Computed values

(2 1 0)-oriented Cu₂Al₂Te₃Se surface [C2] by r2SCAN+rVV10 -> surface energy 0.58 J/m2
(1 0 1)-oriented BaSbO₃ surface [I4/m] by DFT-r2SCAN (remark: may be polar) -> surface energy 0.70 J/m2
Ba2SnSbO6 [P4/mmm], (101) surface by r2SCAN+rVV10 -> surface energy 1.01 J/m2
HfTi3O8 [P-4m2], (100) surface by r2SCAN+rVV10 -> surface energy 0.98 J/m2
Hf2Nb9Tc [Pmm2], (011) surface by DFT-r2SCAN -> surface energy 2.30 J/m2
AlSbO4 [I41md], (310) surface by DFT-r2SCAN (remark: may be polar) -> surface energy 1.68 J/m2
LuCuO2 [P63/mmc], (10-11) surface by DFT-r2SCAN -> surface energy 1.12 J/m2
(1 1 2̄)-oriented RbTeO₃ surface [C2/c] by DFT-r2SCAN -> surface energy 0.18 J/m2
RhGa6 [Ccce], (101) surface by DFT-PBEsol -> surface energy 0.83 J/m2
(112̄0)-oriented La₂MgSiO₆ surface [R3̄] by DFT-r2SCAN -> surface energy 1.29 J/m2
BiIrSe [P213], (211) surface by DFT-r2SCAN (remark: may be polar) -> surface energy 1.16 J/m2
(0 0 1)-oriented Na₄CdTl₃ surface [P4̄m2] by DFT-r2SCAN -> surface energy 0.48 J/m2